Simulation summary

Q: What does ωB97M-V/SMD//B3LYP-D4 give for the H3PO4-mediated Ti–N bond cleavage in water of Ti(NH2)3–NHTi(NH2)3, a cluster representing a nitrogen-rich titanium nitride (microsolvated by 3 additional H2O, etchant at 1 M, associative route (new group binds the metal first), not the lowest identified) (remark: this method missed its lab check; the metal has fewer neighbors than in many solids, so may react far more easily than its film; the metal may hold too few waters; ωB97M-V's barriers on metals are below measured ones; forms with a further bridge, which can be much lower, were left out)?
A: The Δ‡G at 25 °C (greatest increase from the reactants or any preceding local minimum) is 58.6 kJ mol⁻¹.

Task: estimate the LC-ωPBE-D3(BJ)/SMD//B3LYP-D4 result for the aqueous cleavage of the W-O bond of WO2(OH)-OWO2OH (a cluster model of WO3) by HF2⁻ (6 further explicit waters, etchant at 1 mol/L, a path on which the metal first binds the new group) (remark: this method missed its lab check; the metal has fewer neighbors than in many solids, so may react far more easily than its film; the metal may hold too few waters; ωB97M-V's barriers on metals are below measured ones; forms with a further bridge, which can be much lower, were left out).
Answer: Δ‡G at 25 °C (greatest increase from the reactants or any preceding local minimum) 53.2 kJ mol⁻¹ and log10 of the per-bond transition state theory rate in s⁻¹ at 25 °C in 1 M etchant 3.5

Task: estimate the ωB97M-V/C-PCM//B3LYP-D4 result for the aqueous cleavage of the Hf-O bond of Hf(OH)3-OY(OH)2(H2O) (a cluster model of doped or mixed HfO2) by OH⁻ (3 further explicit waters, etchant at 1 mol/L, hydrolysis) (remark: this method missed its lab check; the metal has fewer neighbors than in many solids, so may react far more easily than its film; the metal may hold too few waters; ωB97M-V's barriers on metals are below measured ones; forms with a further bridge, which can be much lower, were left out).
Answer: Δ‡G at 25 °C (greatest increase from the reactants or any preceding local minimum) 64.0 kJ mol⁻¹ and log10 of the per-bond transition state theory rate in s⁻¹ at 25 °C in 1 M etchant 1.6

Task: estimate the PBE0-D3(BJ)/SMD//B3LYP-D4 result for the aqueous cleavage of the In-O bond of In(OH)2(H2O)-OZn(OH)(H2O)2 (a cluster model of an oxide of In, Ga, Zn or Sn, such as IGZO or ITO) by water (hydrolysis in pure H₂O, 3 explicit waters in addition to the reactants) (remark: this method missed its lab check; the metal has fewer neighbors than in many solids, so may react far more easily than its film; the metal may hold too few waters; ωB97M-V's barriers on metals are below measured ones; forms with a further bridge, which can be much lower, were left out).
Answer: Δ‡G at 25 °C (greatest increase from the reactants or any preceding local minimum) 41.2 kJ mol⁻¹ and log₁₀(k_TST/s⁻¹) per bond (pure H₂O, 25 °C) 5.6

Task: estimate the LC-ωPBE-D3(BJ)/SMD//B3LYP-D4 result for SiF3-Si(GeH3)3 as a SiGe cluster model, Si-Si bond oxidized by HO2⁻(aq) (microsolvated by 3 additional H2O, etchant at 1 M, multistep oxidative route, not the lowest identified) (remark: this method missed its lab check; rough, as a constrained structure stands in for a saddle).
Answer: Δ‡G at 25 °C (greatest increase from the reactants or any preceding local minimum) 65.0 kJ mol⁻¹

Q: What does ωB97M-V/C-PCM//B3LYP-D4 give for the aqueous oxidation of the In-Sb bond of InCl2(H2O)-SbH2 (a cluster model of InSb) by H2O2 (3 further explicit waters, etchant at 1 mol/L, an alternative to the lowest path found, multistep oxidation) (remark: this method missed its lab check; the vibrations don't confirm a saddle; probably too high, as this functional overestimates saddles with a long O-O bond; the metal has fewer neighbors than in many solids, so may react far more easily than its film; the metal may hold too few waters; ωB97M-V's barriers on metals are below measured ones)?
A: The Δ‡G at 25 °C (greatest increase from the reactants or any preceding local minimum) is 118.5 kJ mol⁻¹.

Task: estimate the LC-ωPBE-D3(BJ)/SMD//B3LYP-D4 result for aqueous Si-Si bond oxidation by H2O2 with added HCl in the SiH2F-SiH3 cluster used to model silicon (3 additional explicit water molecules, 1 M preassociated etchant, single-step oxidation) (remark: this method missed its lab check).
Answer: Δ‡G at 25 °C (greatest increase from the reactants or any preceding local minimum) 110.7 kJ mol⁻¹ and log10 of the per-bond transition state theory rate in s⁻¹ at 25 °C with 1 M preformed etchant complex -6.6

Q: What does ωB97M-V/C-PCM//B3LYP-D4 give for the scission of the Si-N bond of Si(NH2)3-NH2 (a Si3N4 model cluster) by HF2⁻ in aqueous solution (1 M etchant, 6 more waters treated explicitly, associative channel) (remark: this method missed its lab check; ωB97M-V's Si-N barriers are far below those from measured etch rates)?
A: The Δ‡G at 25 °C (greatest increase from the reactants or any preceding local minimum) is 39.9 kJ mol⁻¹ and the log10 of the per-bond transition state theory rate in s⁻¹ at 25 °C in 1 M etchant is 5.8.

Task: estimate the ωB97M-V/SMD//B3LYP-D4 result for the aqueous cleavage of the Si-O bond of Si(OH)2-O in the ring Si(OH)2O(SiH2O)2 (a cluster model of strained SiO2) by H3PO4 with H3O⁺ (explicit solvation by 3 extra waters, 1 molar etchant in preassociated form, associative channel) (remark: this method missed its lab check).
Answer: Δ‡G at 25 °C (greatest increase from the reactants or any preceding local minimum) 71.6 kJ mol⁻¹ and log10 of the per-bond transition state theory rate in s⁻¹ at 25 °C with 1 M preformed etchant complex 0.3

Task: estimate the r2SCAN-D4/SMD//B3LYP-D4 result for the breaking of the germanium-germanium bond in Ge(OH)3-GeH3 (a molecular model of germanium) by the NH2O⁻ ion in water (1 M etchant, 3 more waters treated explicitly, associative channel) (remark: this method missed its lab check; ωB97M-V's barriers for Ge and SiGe are far above those from measured etch rates).
Answer: Δ‡G at 25 °C (greatest increase from the reactants or any preceding local minimum) 81.3 kJ mol⁻¹ and log10 of the per-bond transition state theory rate in s⁻¹ at 25 °C in 1 M etchant -1.5

Q: What does r2SCAN-D4/SMD//B3LYP-D4 give for the aqueous cleavage of the Ge-Ge bond of Ge(OH)3-GeH3 (a cluster model of germanium) by F⁻ with NH4⁺ (3 further explicit waters, etchant at 1 mol/L, its parts already together, associative path) (remark: this method missed its lab check; ωB97M-V's barriers for Ge and SiGe are far above those from measured etch rates)?
A: The Δ‡G at 25 °C (greatest increase from the reactants or any preceding local minimum) is 121.1 kJ mol⁻¹ and the log10 of the per-bond transition state theory rate in s⁻¹ at 25 °C with 1 M preformed etchant complex is -8.4.

Q: What does ωB97M-V/C-PCM//B3LYP-D4 give for rupture of the B-N bond of the B(NH2)(OH)-NHB(NH2)2 cluster model of BN by water, aqueous (3 additional explicit water molecules, pure water, associative mechanism) (remark: this method missed its lab check)?
A: The Δ‡G at 25 °C (greatest increase from the reactants or any preceding local minimum) is 90.5 kJ mol⁻¹ and the log₁₀(k_TST/s⁻¹) per bond (pure H₂O, 25 °C) is -3.1.

Q: What does PBE0-D3(BJ)/SMD//B3LYP-D4 give for the scission of the Si-N bond of Si(NHSiH3)2(NH2)-NHSiH3 (a Si3N4 model cluster) by H2F3⁻ in aqueous solution (1 M etchant, 3 more waters treated explicitly, associative channel) (remark: this method missed its lab check; probably overstates the barrier, as another protonated group would leave first; ωB97M-V's Si-N barriers are far below those from measured etch rates)?
A: The Δ‡G at 25 °C (greatest increase from the reactants or any preceding local minimum) is 38.6 kJ mol⁻¹ and the log10 of the per-bond transition state theory rate in s⁻¹ at 25 °C in 1 M etchant is 6.0.

Task: estimate the r2SCAN-D4/SMD//B3LYP-D4 result for the aqueous oxidation of the Si-H bond of Si(SiH3)(OH)2-H (a cluster model of silicon) by ClO⁻ (3 further explicit waters, etchant at 1 mol/L, multistep oxidation) (remark: this method missed its lab check; only the oxidant's O transfer was searched, and its Cl transfer may be much faster).
Answer: Δ‡G at 25 °C (greatest increase from the reactants or any preceding local minimum) 26.8 kJ mol⁻¹ and log10 of the per-bond transition state theory rate in s⁻¹ at 25 °C in 1 M etchant 8.1

Q: What does ωB97M-V/C-PCM//B3LYP-D4 give for the aqueous cleavage of the Y-O bond of YCl2(H2O)-OY(OH)2(H2O) (a cluster model of Y2O3) by HCl (3 further explicit waters, etchant at 1 mol/L, its parts already together, a path on which the metal first binds the new group) (remark: this method missed its lab check; the metal has fewer neighbors than in many solids, so may react far more easily than its film; the metal may hold too few waters; ωB97M-V's barriers on metals are below measured ones; forms with a further bridge, which can be much lower, were left out)?
A: The Δ‡G at 25 °C (greatest increase from the reactants or any preceding local minimum) is 47.2 kJ mol⁻¹ and the log10 of the per-bond transition state theory rate in s⁻¹ at 25 °C with 1 M preformed etchant complex is 4.5.

Q: What does DLPNO-CCSD(T)/CBS//B3LYP-D4 plus ωB97M-V/SMD solvation give for the aqueous cleavage of the Si-Br bond of Si(SiH3)3-Br (a cluster model of silicon after a halogen's etch) by HF (1 further explicit water, etchant at 1 mol/L, associative path) (remark: this method missed its lab check)?
A: The Δ‡G at 25 °C (greatest increase from the reactants or any preceding local minimum) is 50.3 kJ mol⁻¹ and the log10 of the per-bond transition state theory rate in s⁻¹ at 25 °C in 1 M etchant is 4.0.

Task: estimate the ωB97M-V/SMD//B3LYP-D4 result for neutral aqueous hydrolysis of In(OH)2(H2O)–AsH2 (a cluster mimicking InAs) at the In–As bond (no further explicit solvent waters, etchant at 1 M, hydrolysis pathway) (remark: this method missed its lab check; the metal has fewer neighbors than in many solids, so may react far more easily than its film; the metal may hold too few waters; ωB97M-V's barriers on metals are below measured ones).
Answer: Δ‡G at 25 °C (greatest increase from the reactants or any preceding local minimum) 116.8 kJ mol⁻¹ and log₁₀(k_TST/s⁻¹) per bond (pure H₂O, 25 °C) -7.7

Task: estimate the ωB97M-V/SMD//B3LYP-D4 result for SiH(OSiH3)2-SiH3 as a cluster model of native oxide on Si, Si-Si bond oxidized by H2O2(aq) with HCl(aq) (3 explicit H2O added, c(etchant) = 1 mol/L, etchant parts already associated, alternative path other than the lowest, multistep oxidation) (remark: this method missed its lab check).
Answer: Δ‡G at 25 °C (greatest increase from the reactants or any preceding local minimum) 121.5 kJ mol⁻¹

Q: What does ωB97M-V/SMD//B3LYP-D4 give for the aqueous oxidation of the Si-H bond of SiH(SiH3)2-H (a cluster model of silicon) by H2O2 with HF (3 further explicit waters, etchant at 1 mol/L, its parts already together, one-step oxidation) (remark: this method missed its lab check)?
A: The Δ‡G at 25 °C (greatest increase from the reactants or any preceding local minimum) is 145.7 kJ mol⁻¹ and the log10 of the per-bond transition state theory rate in s⁻¹ at 25 °C with 1 M preformed etchant complex is -12.7.

Task: estimate the PBE0-D3(BJ)/SMD//B3LYP-D4 result for the splitting of the Hf–N bond of Hf(OH)3-NH2 (a molecular model of the oxidised surface of hafnium nitride) on reaction with HF in water (3 additional explicit water molecules, 1 M etchant, pathway in which the metal first binds the incoming group) (remark: this method missed its lab check; the metal has fewer neighbors than in many solids, so may react far more easily than its film; the metal may hold too few waters; ωB97M-V's barriers on metals are below measured ones).
Answer: Δ‡G at 25 °C (greatest increase from the reactants or any preceding local minimum) 57.8 kJ mol⁻¹ and log10 of the per-bond transition state theory rate in s⁻¹ at 25 °C in 1 M etchant 2.7

Q: What does PBE0-D3(BJ)/SMD//B3LYP-D4 give for the breaking of the germanium-germanium bond in Ge(GeH3)(OH)2-GeH3 (a molecular model of germanium) by the OH⁻ ion in water (1 M etchant, 6 more waters treated explicitly, associative channel) (remark: this method missed its lab check; ωB97M-V's barriers for Ge and SiGe are far above those from measured etch rates)?
A: The Δ‡G at 25 °C (greatest increase from the reactants or any preceding local minimum) is 65.7 kJ mol⁻¹ and the log10 of the per-bond transition state theory rate in s⁻¹ at 25 °C in 1 M etchant is 1.3.

Task: estimate the ωB97M-V/C-PCM//B3LYP-D4 result for OH⁻-mediated Ge–O cleavage of Ge(OH)3-OSiH3, a cluster model of oxidized SiGe, in aqueous solution (1 M etchant, 6 more waters treated explicitly, associative channel) (remark: this method missed its lab check).
Answer: Δ‡G at 25 °C (greatest increase from the reactants or any preceding local minimum) 34.9 kJ mol⁻¹ and log10 of the per-bond transition state theory rate in s⁻¹ at 25 °C in 1 M etchant 6.7

Task: estimate the ωB97M-V/SMD//B3LYP-D4 result for the aqueous cleavage of the Si-O bond of Si(CH=CH2)(CH3)2-OSiH3 (a cluster model of a silylated oxide or low-k film) by OH⁻ (1 M etchant, 3 more waters treated explicitly, associative channel) (remark: this method missed its lab check).
Answer: Δ‡G at 25 °C (greatest increase from the reactants or any preceding local minimum) 63.4 kJ mol⁻¹, log10 of the per-bond transition state theory rate in s⁻¹ at 25 °C in 1 M etchant 1.7 and Eyring log(k2/M⁻¹ s⁻¹) per bond at 25 °C and infinite dilution 1.7

Q: What does ωB97M-V/SMD//B3LYP-D4 give for Ge-H bond cleavage in GeH2(SiH3)-H, a SiGe cluster model, by aqueous acid hydrolysis with H3O⁺ (3 additional explicit water molecules, 1 M etchant, direct pathway without adduct formation) (remark: this method missed its lab check; ωB97M-V's barriers for Ge and SiGe are far above those from measured etch rates)?
A: The Δ‡G at 25 °C (greatest increase from the reactants or any preceding local minimum) is 147.9 kJ mol⁻¹, the log10 of the per-bond transition state theory rate in s⁻¹ at 25 °C in 1 M etchant is -13.1 and the Eyring log(k2/M⁻¹ s⁻¹) per bond at 25 °C and infinite dilution is -13.1.

Q: What does ωB97M-V/SMD//B3LYP-D4 give for Si–C bond cleavage by aqueous F⁻ in the low-k organosilicate cluster model Si(OH)3-CH3 (1 M etchant, no further explicit water, associative path) (remark: this method missed its lab check; B3LYP-D4 and ωB97M-V disagree, so the saddle may be misplaced; with so few waters the barrier may be far off)?
A: The Δ‡G at 25 °C (greatest increase from the reactants or any preceding local minimum) is 112.8 kJ mol⁻¹, the log10 of the per-bond transition state theory rate in s⁻¹ at 25 °C in 1 M etchant is -7.0 and the Eyring log(k2/M⁻¹ s⁻¹) per bond at 25 °C and infinite dilution is -1.2.

Q: What does ωB97M-V/SMD//B3LYP-D4 give for aqueous Zr-O scission with H3PO4 as the etching species (Zr(OH)3-OZr(OH)3 cluster for ZrO2) (no added explicit water, 1 mol L⁻¹ etchant, pathway initiated by coordination of the incoming group at the metal) (remark: this method missed its lab check; the metal has fewer neighbors than in many solids, so may react far more easily than its film; the metal may hold too few waters; ωB97M-V's barriers on metals are below measured ones; forms with a further bridge, which can be much lower, were left out)?
A: The maximum Gibbs energy rise from the reactants or any on- or off-path minimum to a later transition state at 25 °C is 58.5 kJ mol⁻¹ and the log10 of the per-bond transition state theory rate in s⁻¹ at 25 °C in 1 M etchant is 2.5.

Q: What does DLPNO-CCSD(T)/CBS//B3LYP-D4 plus ωB97M-V/SMD solvation give for Si–O bond cleavage in Si(OH)2F-OSiH3 (a cluster model of SiO2) by OH⁻ in aqueous solution (1 M etchant, 4 more waters treated explicitly, associative channel) (remark: this method missed its lab check)?
A: The Δ‡G at 25 °C (greatest increase from the reactants or any preceding local minimum) is 65.8 kJ mol⁻¹ and the log10 of the per-bond transition state theory rate in s⁻¹ at 25 °C in 1 M etchant is 1.3.

Task: estimate the r2SCAN-D4/SMD//B3LYP-D4 result for OH⁻-induced Si–Si cleavage of Si(SiH3)(OH)2-SiH3 in water (cluster model for Si) (1 M etchant, 2 more waters treated explicitly, associative channel) (remark: this method missed its lab check).
Answer: Δ‡G at 25 °C (greatest increase from the reactants or any preceding local minimum) 49.4 kJ mol⁻¹ and log10 of the per-bond transition state theory rate in s⁻¹ at 25 °C in 1 M etchant 4.1

Q: What does ωB97M-V/C-PCM//B3LYP-D4 give for acid hydrolysis of the Si-O bond of Si(CH2CH2CF3)(OH)2-OSiH3 by H3O⁺ in water (cluster model of a low-k film or silane monolayer) (1 M etchant, 3 more waters treated explicitly, associative channel) (remark: this method missed its lab check; probably too high, as the hydronium must stay beside the bond)?
A: The Δ‡G at 25 °C (greatest increase from the reactants or any preceding local minimum) is 102.5 kJ mol⁻¹ and the log10 of the per-bond transition state theory rate in s⁻¹ at 25 °C in 1 M etchant is -5.2.

Q: What does ωB97M-V/C-PCM//B3LYP-D4 give for the reaction SiH2(SiH3)-SiH3 + HF (Si-Si cleavage, aqueous, Si cluster model) (4 additional explicit water molecules, 1 M etchant, direct pathway without adduct formation) (remark: this method missed its lab check)?
A: The Δ‡G at 25 °C (greatest increase from the reactants or any preceding local minimum) is 117.6 kJ mol⁻¹ and the log10 of the per-bond transition state theory rate in s⁻¹ at 25 °C in 1 M etchant is -7.8.

Task: estimate the ωB97M-V/SMD//B3LYP-D4 result for aqueous-phase Si–H bond scission in SiH3-H by water (aided by NH3) (with 3 extra explicit water molecules and 1 M etchant, via an associative route other than the lowest route identified) (remark: this method missed its lab check).
Answer: Δ‡G at 25 °C (greatest increase from the reactants or any preceding local minimum) 94.7 kJ mol⁻¹

Q: What does r2SCAN-D4/SMD//B3LYP-D4 give for Si–N bond cleavage by F⁻ in the silicon nitride cluster model SiF3-NHSi(OH)3 in aqueous solution (with 3 extra explicit water molecules and 1 M etchant, via an associative route other than the lowest route identified) (remark: this method missed its lab check; ωB97M-V's Si-N barriers are far below those from measured etch rates)?
A: The Δ‡G at 25 °C (greatest increase from the reactants or any preceding local minimum) is 60.1 kJ mol⁻¹.